Calculated properties

Within LAK with a full core hole on r2SCAN geometries, the O atom (of those within 4 Å) whose 1s level changes most at an O vacancy (charge +2) in amorphous indium zinc oxide with an atomic In:Zn ratio of 1:3 (remark: such values missed their lab check; a learned potential made the glass; some sites include a lasting rearrangement of the glass) is found to have a site-to-site variation in the centroid shift of the oxygen K-edge absorption spectrum (1σ, 16 sites) of 0.21 eV, a defect-induced shift of the O K-edge XANES centroid for the same atom (mean of the 4 sites with 2 In + 2 Zn coordination) of 0.00 eV, a defect-induced shift of the O K-edge XANES centroid for the same atom (mean of the 6 sites with 1 In + 3 Zn coordination) of -0.04 eV and a shift of the centroid of the O K-edge absorption (relative to the same atom without the defect, mean over the 3 sites where it's bonded to 4 Zn) of -0.28 eV. Within HSE06-D3(BJ)//r2SCAN+rVV10, the reaction RuCpEt(CO)2 → Ru(C5H5)Et(CO)* + CO (RuCpEt(CO)2 = dicarbonyl(cyclopentadienyl)(ethyl)ruthenium) on a-TiO2 with a surface OH coverage of 4.1 per nm² (1.46 nm² supercell) (remark: r2SCAN+rVV10 missed its lab check on barriers; one patch of a glass that a learned potential made) is found to have an Ea from the adsorbed state of 2.23 eV and an ETS relative to the separated reactants of 1.06 eV. Within GGA-PBEsol, the asymmetric 48.2° grain boundary (5 -7 1)/(-1 -1 1) (Σ15) in bcc W (remark: not checked against measurements) is found to have a grain boundary energy of 2.67 J/m2. Within ωB97M-V/C-PCM//B3LYP-D4, aqueous silicon–hydrogen bond oxidation in the Si(GeH3)2(OH)–H cluster model of SiGe with HO2⁻ as the oxidizing agent (1 M etchant, +3 explicit H2O, multi-step oxidation) (remark: this method missed its lab check; the change with temperature is unreliable; probably too high, as this functional overestimates saddles with a long O-O bond) is found to have a log₁₀(k_TST/s⁻¹) per bond (80 °C, [etchant] = 1 M) of 2.3.